First-principles data

AlSb (space group F-43m), interstitial Fe, charge +1, 3 unpaired electrons by r²SCAN -> radial distance R of the 3 nearest Al atoms from Fe 2.71 Å, stretching force constant between iron and each of its 3 nearest aluminum atoms 1.3 eV/Å², Fe–Al distance (4th nearest Al atom) 2.77 Å, Fe–Al stretching force constant for the 4th nearest Al atom 1.4 eV/Å², radial distance R of the 3 nearest Sb atoms from Fe 3.03 Å, stretching force constant between iron and each of its 3 nearest antimony atoms 0.5 eV/Å²